First-principles data

With r²SCAN ΔSCF on r²SCAN+rVV10 geometries, we obtain for a surface Ni atom (bonded to H and 4 Si; 0.2 Å above the adsorbate-free surface's top heavy atom) beside intact adsorbed SiHMe3 on bare NiSi(010), in the setting Pnma, whose b is the shortest axis (coverage 0.89 per nm²) (remark: its lab check passed, but had no case like this; the thin slab distorts; the surface is metastable, as it has a lower form) a core-level Ni 2p3/2 binding-energy shift (relative to the substrate's own line) of -0.66 eV, an initial-state part of the Ni 2p3/2 shift (relative to the substrate's own line) of -0.67 eV and a final-state (screening) part of the Ni 2p3/2 shift (relative to the substrate's own line) of 0.01 eV.